DFT (r2SCAN) gives monoclinic Ba6Ag2O (space group No. 14) a C11 of 30.1 GPa, a C12 of 11.3 GPa, a C13 of 12.1 GPa, a C22 of 27.0 GPa, a C23 of 14.4 GPa and a C33 of 24.3 GPa.
DFT (r2SCAN) gives YBi2WO8 (space group Cmmm) a C11 of 274 GPa, a C12 of 17.8 GPa, a C13 of 75.9 GPa, a C22 of 287 GPa, a C23 of 135 GPa and a C33 of 292 GPa.
r2SCAN+rVV10 predicts that Li2S2O6·2H2O (space group Pnma) has a C11 of 80.3 GPa, a C12 of 12.5 GPa, a C13 of 13.0 GPa, a C22 of 53.7 GPa, a C23 of 24.5 GPa and a C33 of 62.8 GPa.
r2SCAN+U gives monoclinic SnV(PO4)2 (space group No. 11) a C11 of 116 GPa, a C12 of 24.4 GPa, a C13 of 34.9 GPa, a C22 of 135 GPa, a C23 of 3.0 GPa and a C33 of 118 GPa.
DFT (r2SCAN) gives cubic MgNiRhZn (space group No. 216) a C11 of 198 GPa, a C12 of 121 GPa and a C44 of 95.1 GPa.
DFT (r2SCAN) predicts that orthorhombic BaSrSi2 (space group No. 38) has a C44 of 25.3 GPa, a C55 of 17.8 GPa and a C66 of 46.2 GPa.
r2SCAN+U predicts that triclinic NiNb3(PO4)6 (space group No. 1) has a C44 of 41.8 GPa, a C55 of 24.6 GPa, a C66 of 41.3 GPa, a C14 of 4.4 GPa, a C15 of 5.2 GPa and a C16 of 2.3 GPa.
DFT (r2SCAN) gives triclinic K9Sm3Si12O32F2 (space group No. 2) a C11 of 101 GPa, a C12 of 30.3 GPa, a C13 of 29.2 GPa, a C22 of 106 GPa, a C23 of 42.3 GPa and a C33 of 100 GPa.
r2SCAN+U gives triclinic LiMnO(AsO4) (space group No. 2) a C44 of 89.0 GPa, a C55 of 80.5 GPa, a C66 of 51.1 GPa, a C14 of 11.5 GPa, a C15 of 20.3 GPa and a C16 of -29.6 GPa.
r2SCAN+rVV10 gives tetragonal CaLa4S5 (space group No. 87) a C11 of 175 GPa, a C12 of 46.1 GPa, a C13 of 23.8 GPa, a C33 of 202 GPa, a C44 of 26.7 GPa and a C66 of 47.4 GPa.
DFT (r2SCAN) gives monoclinic GdCrOSe2 (space group No. 12) a C11 of 167 GPa, a C12 of 73.2 GPa, a C13 of 53.9 GPa, a C22 of 178 GPa, a C23 of 63.7 GPa and a C33 of 180 GPa.
DFT (r2SCAN) predicts that Ho2FeC4 (space group Ibam) has a C44 of 56.6 GPa, a C55 of 76.5 GPa and a C66 of 45.8 GPa.